{"compound": "NiBi2", "space_group": "Pa-3", "system": "(110) surface, 9.2 Å film", "method": "rev-vdW-DF2", "remark": "doubtful: it includes the strain energy of another functional's geometry", "surface energy [J/m²]": 0.67}
{"compound": "uranium cadmium oxide UCdO₄", "space_group": "Cmmm", "system": "(010) surface plane, 10.6-Å-thick slab", "method": "SOGGA", "remark": "doubtful: it includes the strain energy of another functional's geometry", "surface energy [J/m²]": 0.31}
{"compound": "Co-Ga compound CoGa₂", "space_group": "I4/mmm", "system": "(100) surface plane, 5.9-Å-thick slab", "method": "HSE06", "remark": "doubtful: it includes the strain energy of another functional's geometry", "surface energy [J/m²]": 1.37}
{"compound": "barium silver aluminum selenide BaAg₂AlSe₄", "space_group": "I222", "system": "(010) surface plane, 10.7-Å-thick slab", "method": "PBEsol", "surface energy [J/m²]": 0.38}
{"compound": "gold indium antimonide AuInSb", "space_group": "F4̄3m", "system": "(110) surface plane, 4.7-Å-thick slab", "method": "PBEsol", "surface energy [J/m²]": 0.48}
{"compound": "(100) SrPSe₃ surface", "space_group": "P2₁/c", "system": "11.5-Å-thick slab", "method": "PBEsol", "surface energy [J/m²]": 0.23}
{"compound": "strontium palladium antimonide SrPdSb", "space_group": "I4₁md", "system": "(100) surface plane, 4.5-Å-thick slab", "method": "PBEsol", "surface energy [J/m²]": 0.85}
{"compound": "Ca-Zn-Ga compound CaZn₃Ga", "space_group": "I4mm", "system": "(100) surface plane, 8.3-Å-thick slab", "method": "SCAN+rVV10", "remark": "doubtful: it includes the strain energy of another functional's geometry", "surface energy [J/m²]": 1.15}
{"compound": "Ti-Zn-Ga compound Ti₃Zn₂Ga", "space_group": "P4/mmm", "system": "(101) surface plane, 8.1-Å-thick slab", "method": "r2SCAN", "surface energy [J/m²]": 2.12}
{"compound": "terbium silver telluride TbAgTe₂", "space_group": "P4̄2₁m", "system": "(100) surface plane, 6.9-Å-thick slab", "method": "MACE-MPA-0 (machine-learned potential)", "remark": "not the ground state", "surface energy [J/m²]": 0.29}
{"compound": "In5As3Sb2", "space_group": "C2/m", "system": "(001) surface, 13.1 Å film", "method": "LDA", "remark": "doubtful: it includes the strain energy of another functional's geometry", "surface energy [J/m²]": 0.51}
{"compound": "(100) Al₂MgGeO₆ surface", "space_group": "C2/c", "system": "7.9-Å-thick slab", "method": "MACE-MPA-0 (machine-learned potential)", "surface energy [J/m²]": 0.21}